Calculated properties

polar orthorhombic HfO₂ (space group Pca2_1) with 12.5% of the cations replaced by Al and 6.25% by Mo, cell and ions relaxed to zero stress, single Hf₂₆Al₄Mo₂O₆₄ SQS cell
functional: r²SCAN
remark: not checked against measurements; uncertain, as one strain is very soft
bulk modulus (Voigt–Reuss–Hill average): 138 GPa
isotropic aggregate shear modulus, (GV + GR)/2: 72 GPa

Si-I, Zn_Si-Naᵢ associate, charge 0, spin 1/2, about Cs symmetry, nucleus: Si with 4 Si at 2.33 to 2.35 Å, 3.86 Å from the atom with the most spin
functional: HSE
remark: probably depends on the cell's size; the isotropic part lacks core polarization
A_iso(²⁹Si): -6.49 MHz
axial component b of the ²⁹Si hyperfine tensor (A∥ = a + 2b): -4.18 MHz

alpha-quartz SiO2 (P3221), Zr on Si's site next to interstitial Cu, in its lowest form at each charge
functional: DD-r2SCAN
remark: not checked against measurements
P_min (q = +1, EF at VBM), lowest principal value of the elastic dipole tensor Pij (P > 0 for expansion): 1.6 eV
elastic dipole tensor, middle principal component, q = +1, EF at VBM, positive if the defect expands the lattice: 4.6 eV
P1 in the +1 charge state for EF = Ev (elastic dipole principal values ordered P1 ≥ P2 ≥ P3, positive for dilatation of the crystal): 13.1 eV

rocksalt MgO, Ga_Mg-Sc_Mg associate, charge +1, spin 1/2, about C2v symmetry, nucleus: Ga with 4 O at 2.02 to 2.17 Å, part of the defect and with the most spin
functional: DD-PBE0 on HSE06 geometries
remark: this charge is never the stable one; the isotropic part lacks core polarization
gallium-69 contact hyperfine constant: 7914 MHz
b(⁶⁹Ga) (axial hf term, A∥ = a + 2b): 23.1 MHz

monoclinic HfO₂, In_Hf-Liᵢ associate, charge +1, spin 1/2, about C1 symmetry, nucleus: O with 3 Hf at 2.13 to 2.16 Å and 1 O at 2.33 Å, with the most spin
functional: r2SCAN on HSE06 geometries
¹⁷O NQCC: -7.10 MHz
∫(ρ↑ − ρ↓) dV over the atom's Voronoi cell: 0.437 electrons

bare rutile SnO2(110), ordered monolayer of the alcohol C18H38O (R-OH → RO* + H*, R = octadecyl, H* on a surface anion)
functional: rev-vdW-DF2
remark: this kind of calculation missed its lab check; sensitive to the slab's thickness; at one density or more, protons moved, so the layer isn't quite the equation's product
SAM packing density with the lowest energy per adsorbate (2.33 vs 3.11 vs 4.66): 2.33 molecules/nm²

monoclinic ZrO₂, Ga_Zr-Ge_Zr associate, charge 0, spin 1/2, about C1 symmetry, nucleus: Ge with 6 O at 1.87 to 2.00 Å, part of the defect, 1.88 Å from the atom with the most spin
functional: DD-PBE0 on HSE06 geometries
remark: a lower, rearranged state exists
⁷³Ge quadrupolar coupling constant: -11.5 MHz
∫(ρ↑ − ρ↓) dV over the atom's Voronoi cell: -0.008 electrons

reaction SiH3CH3* → CH3* + SiH3* on Si-terminated IrSi(011) (axes b < a < c) precovered with 8.9 CH3 per nm², lateral cell area: 1.57 nm²
functional: r2SCAN+rVV10//rev-vdW-DF2
remark: the same calculation in rev-vdW-DF2 missed its lab check on clean surfaces' barriers; the layer has a lower arrangement that the search missed; the barrier may be too high, as the path starts above the reactants' lowest state; counts from the reactant's rearranged layer; the top may be too high, as its layer is in a higher form than the reactant's; the barrier may be too low, as DFT didn't follow the whole path
activation energy of the reverse reaction from the separately adsorbed products: 3.03 eV
apparent activation energy relative to the gas-phase reactant: 2.67 eV